Simulation summary

RPBE//r2SCAN+rVV10 predicts that the etch step (*Si)2(*SiH)Si(NH2) + HF(g) + H2O(g) → (*Si)2(*SiH)SiF + H2O(g) + NH3(g) (HF replacing NH2, with H2O as the proton's relay) on silicon (100)-(2×1) surface whose dimers each carry one NH2 and one H, with NH2 always on the same side of the row (1.18 nm² cell) (remark: not checked against measurements) has a co-adsorption energy of both molecules before reaction (negative if bound) of -0.59 eV, a reaction energy (from the separated reactants to the separated products) of -0.90 eV, a reaction energy (from the separated reactants to the adsorbed products, before desorption) of -1.02 eV and a desorption energy of both gaseous products of 0.12 eV. ωB97M-V//r2SCAN+rVV10 with a CCSD(T) cluster correction predicts that the etch step (*O)Si(CH3)3 + HF(g) + NH3(g) → (*O)SiF(CH3)2 + CH4(g) + NH3(g) (HF replacing CH3, with NH3 as the proton's relay) on α-cristobalite SiO2(101) with 2.4 OSiMe3 and 2.4 OH per nm² (1.63 nm² cell) (remark: not checked against measurements) has a co-adsorption energy of both molecules before reaction (negative if bound) of -1.28 eV, a reaction energy (from the separated reactants to the separated products) of -1.78 eV and a reaction energy (from the separated reactants to the adsorbed products, before desorption) of -2.43 eV. RPBE//r2SCAN+rVV10 gives the etch step (*Ge)(*GeH)2GeF + HF(g) + NH3(g) → (*Ge)(*GeH)GeF2 + *GeH2 + NH3(g) (HF breaking the Ge-Ge chain bond, with NH3 as the proton's relay) on Ge(110), with one H on each top Ge atom (1.36 nm² cell) (remark: not checked against measurements) a co-adsorption energy of both molecules before reaction (negative if bound) of -0.50 eV, a reaction energy (from the separated reactants to the separated products) of 1.02 eV, a reaction energy (from the separated reactants to the adsorbed products, before desorption) of 1.04 eV and a desorption energy of the gaseous product of -0.02 eV. HSE06-D3(BJ)//r2SCAN+rVV10 predicts that the etch step (*N)3SiF + HF(g) + H2O(g) → (*N)2SiF2 + *NH + H2O(g) (HF breaking the Si-N back bond, with H2O as the proton's relay) on amorphous Si3N4 with 4.3 F and 4.3 NH per nm² (at the Si that starts bonded to F at 1.58, N at 1.73, N at 1.77 and N at 1.80 Å, whose 1.77 Å bond breaks, 1.16 nm² cell) (remark: not checked against measurements; one patch of a glass that a learned potential made; one site of one small amorphous model; the surface is metastable, as it has a lower form) has a co-adsorption energy of both molecules before reaction (negative if bound) of -1.15 eV and a reaction energy (from the separated reactants to the separated products, at the best site found) of -1.90 eV. r2SCAN+rVV10 predicts that the etch step *InF + *O + HF(g) + H2O(g) → *InF-F + *O-H + H2O(g) (HF splitting its H-F bond over InF and O, with H2O as the proton's relay) on fluorinated bixbyite In2O3(111), with 3.4 bridging F per nm² (at a site with one In that starts bonded to O at 2.15, O at 2.16, O at 2.20, O at 2.25, O at 2.27 and F at 2.28 Å, 1.78 nm² cell) (remark: not checked against measurements) has a co-adsorption energy of both molecules before reaction (negative if bound) of -2.32 eV. HSE06-D3(BJ)//r2SCAN+rVV10 with a CCSD(T) cluster correction gives the etch step (*Ge)(*GeH)(*Si)Si(OH) + HF(g) + H2O(g) → (*Ge)(*GeH)(*Si)SiF + H2O(g) + H2O(g) (HF replacing OH, with H2O as the proton's relay) on Si0.5Ge0.5(100), with OH on each dimer's Si and H on its Ge, on alternate sides of the row (at the Si that starts bonded to O at 1.66, Si at 2.36, Ge at 2.40 and Ge at 2.47 Å, whose 1.66 Å bond breaks, 1.22 nm² cell) (remark: not checked against measurements; one random arrangement of the alloy) a co-adsorption energy of both molecules before reaction (negative if bound) of -1.12 eV, a reaction energy (from the separated reactants to the separated products) of -0.38 eV, a reaction energy (from the separated reactants to the adsorbed products, before desorption) of -1.10 eV and a desorption energy of both gaseous products of 0.72 eV.